A manganese-for-zinc substitution (site 1 of 2) in ZnAs₂ in P2₁/c (1 in 8) was studied in r2SCAN+rVV10, where its substitution energy E_sub equals 0.27 eV. Pb substituting for Mg in MgO2 in Pa-3 (1 in 16) was studied in DFT-HSE06, where its substitution energy E_sub equals 5.53 eV.